DFT results

Formula  Theory  Remark  log10(k∞/cm³ molecule⁻¹ s⁻¹) at 100 °C  log10(k∞/cm³ molecule⁻¹ s⁻¹) at 200 °C  log10(k∞/cm³ molecule⁻¹ s⁻¹) at 300 °C  log10(k∞/cm³ molecule⁻¹ s⁻¹) at 400 °C
the gas-phase ligand exchange Rh(CH2CHCH2)(CO)2 + BH3 → RhH(CO)2 + BH2CH2CHCH2  transition-state theory with Eckart tunneling on r2SCAN-D4//ωB97X-D3(BJ)  not checked against measurements; in ωB97M-V at 300 °C it's limited by the products' separation, so only an upper bound; overstated, as the saddle lies below the reactants  -21.0  -17.9  -15.9  -14.5